a fit to the RPA's screening (on r²SCAN's bands) gives Al3BN4 [Pm] an inverse range of the screening of 1.43 Å⁻¹. DFT-r2SCAN predicts that KCuAsO4 [Cc] has a largest atomic moment of 0.69 μB, a magnetisation of 0.11 T and a lead of parallel spins over the best other order of 1 meV per magnetic atom.